First-principles data

At the r²SCAN level, Sr2Pd2Ag in Immm shows an elastic constant (C11) of 101 GPa, an elastic constant (C12) of 63.1 GPa, an elastic constant (C13) of 32.2 GPa, an elastic constant (C22) of 84.5 GPa, an elastic constant (C23) of 36.3 GPa and an elastic constant (C33) of 90.1 GPa.

According to r²SCAN, tetragonal Nb5Mn4P4 in No. 87 has an elastic constant (C11) of 321 GPa, an elastic constant (C12) of 82.6 GPa, an elastic constant (C13) of 141 GPa, an elastic constant (C33) of 313 GPa, an elastic constant (C44) of 144 GPa and an elastic constant (C66) of 101 GPa.

According to r2SCAN+rVV10, C17H14O3 in Cmc21 has an elastic constant (C11) of 34.4 GPa, an elastic constant (C12) of 6.5 GPa, an elastic constant (C13) of 2.4 GPa, an elastic constant (C22) of 20.6 GPa, an elastic constant (C23) of 11.5 GPa and an elastic constant (C33) of 17.0 GPa.

According to r2SCAN+rVV10, tetragonal MgIn3Bi2 in No. 141 has an elastic constant (C11) of 41.3 GPa, an elastic constant (C12) of 41.0 GPa, an elastic constant (C13) of 28.2 GPa, an elastic constant (C33) of 32.5 GPa, an elastic constant (C44) of 3.8 GPa and an elastic constant (C66) of 15.4 GPa.

At the r2SCAN+rVV10 level, monoclinic Y6Te2S in No. 12 shows an elastic constant (C11) of 86.6 GPa, an elastic constant (C12) of 46.3 GPa, an elastic constant (C13) of 41.9 GPa, an elastic constant (C22) of 116 GPa, an elastic constant (C23) of 45.9 GPa and an elastic constant (C33) of 116 GPa.

At the r²SCAN level, trigonal SrMgAu2Ge2 in No. 164 shows an elastic constant (C11) of 157 GPa, an elastic constant (C12) of 65.2 GPa, an elastic constant (C13) of 41.6 GPa, an elastic constant (C33) of 83.8 GPa, an elastic constant (C44) of 26.2 GPa and an elastic constant (C14) of 8.3 GPa.

At the r²SCAN level, monoclinic LiInMo2O8 in No. 15 shows an elastic constant (C44) of 65.3 GPa, an elastic constant (C55) of 61.7 GPa, an elastic constant (C66) of 49.2 GPa, an elastic constant (C15) of 3.8 GPa, an elastic constant (C25) of -6.2 GPa and an elastic constant (C35) of 17.9 GPa.

According to r²SCAN, rhombohedral CuAsO3 in No. 148 (remark: elastically unstable) has an elastic constant (C11) of 246 GPa, an elastic constant (C12) of 62.8 GPa, an elastic constant (C13) of 52.9 GPa, an elastic constant (C33) of 100 GPa, an elastic constant (C44) of -19.3 GPa and an elastic constant (C14) of 0.1 GPa.